Calculated properties

| Formula | Symmetry | Theory | Result |
|---|---|---|---|
| RuW$_2$Ta | F$\bar{4}$3m | PET-OMAD-S (machine-learned potential) | VRH shear modulus G 108.0 GPa; Young's modulus E in the Hill approximation 286.3 GPa; elastic stiffness coefficient c$_{11}$ 392.7 GPa; elastic stiffness coefficient c$_{12}$ 214.3 GPa; elastic stiffness coefficient c$_{44}$ 122.7 GPa; ν$_{VRH}$ 0.326 |
| Pb$_2$HfGeO$_8$ | Immm | GGA-PBEsol | VRH shear modulus G 65.98 GPa; Young's modulus E in the Hill approximation 175.2 GPa; ν$_{VRH}$ 0.328; polycrystalline P-wave velocity 5.423 km/s; transverse sound velocity v$_t$ of the polycrystalline aggregate 2.745 km/s |